Calculated properties

| formula | symmetry | system | theory | IP (HSE06) [eV] | depth of the HSE06 conduction band edge below the vacuum level at the most stable surface [eV] |
|---|---|---|---|---|---|
| Ag3InGa2S6 | I-4 | (103) surface | HSE06, as a correction to r2SCAN+rVV10 | 6.37 | 4.32 |